First-principles data

Calculations on Ge-doped anatase TiO2 (3 Ge replacing Ti per 8 f.u.) (one quasi-random cell, stress-free, space group P2, the ideal anatase cell's axes a ≤ b) with LDA (remark: not checked against measurements; includes local shifts around the defects) yield an average polar shift of Ti in the a direction of 0.003 Å, a mean polar displacement Δ_Ti along b of 0.003 Å, an avg. Ti polar shift ∥ c of 0.000 Å and a polarization estimated from nominal ionic charges of 0.1 μC/cm².
Calculations on a vacancy of O in HfZrO4 (Pc) (an ordered alloy, in its lowest form at each charge) with r2SCAN (remark: not checked against measurements) yield an Ω_rel for q = +2 with EF at the valence-band maximum of 1.2 Å³, a relaxation volume for q = +2, EF at the CBM of 5.3 Å³, a ∂E^f/∂ε_biax, (001) plane, tensile ε > 0, q = +2, EF = VBM of 16 meV/% and a dE^f/dε under [100] uniaxial tension, charge state +2, EF = EV of -14 meV/%.
Calculations on GaAs (F-43m) at a substitutional Si doping level of 6.9×10²⁰ cm⁻³ (Ga-site dopant fraction x = 3.12%) (periodic array of neutral dopants, at the undoped r2SCAN lattice, no spin-orbit coupling) with TASK on r²SCAN geometries (remark: not checked against measurements) yield a conduction band energy at the L point with respect to the CBM in the pristine host of 0.337 eV and a change from undoped to doped in the band-edge-referenced energy of the L conduction valley of 0.014 eV.
With LDA, we obtain for a single GeS sheet adopting the SnS crystal structure (at +2% strain along the zigzag axis with the other axis held, uniform polarization reversal at fixed lattice) (remark: not checked against measurements) a switching energy barrier of 59.14 meV per 4-atom cell.
Calculations on an isolated neutral F–Sr atom pair (lowest electronic state found, head-on collision, by centre-of-mass energy) with scalar-relativistic CCSD(T) (remark: not checked against measurements) yield an internuclear separation at closest approach for E = 1000 eV of 0.4438 Å and an internuclear separation at closest approach for E = 3000 eV of 0.2896 Å.
Calculations on Y2B3C2 (Cmmm) (r2SCAN structure, axes a < c < b) with PBEsol yield a (ρ₀λ)_a, constant mean free path of 14.7 ×10⁻¹⁶ Ω m², a ρ₀λ product along b (constant mean free path approximation) of 9.83 ×10⁻¹⁶ Ω m², a ρ₀λ product along c (constant mean free path approximation) of 16.8 ×10⁻¹⁶ Ω m² and a ρ×λ figure of merit (constant mean free path, from the isotropic average of the conductivity tensor) of 13.1 ×10⁻¹⁶ Ω m².
With RPBE, we obtain for the C54 TiSi2(001) / 2.6 O atoms per nm² / bcc Mo(110) junction (listed from the bottom up, matched at 4:11 surface cells, strained by up to 2%, each crystal's close-packed rows turned from the last one's by 13°, with a the shortest axis and c the longest) (remark: the same calculation in r2SCAN missed its lab check; an idealized interface) a work of separation along the weakest cleavage plane of 1.71 J/m².
With HSE06, we obtain for polar orthorhombic HfO2 (space group 29) with cation-site Er at 18.8% and compensating O vacancies on 4.69% of the O sublattice (stress-free, one quasi-random Hf26Er6O61 cell) (remark: not checked against measurements; the polar phase is strongly distorted) a direction-averaged optical permittivity of 4.26.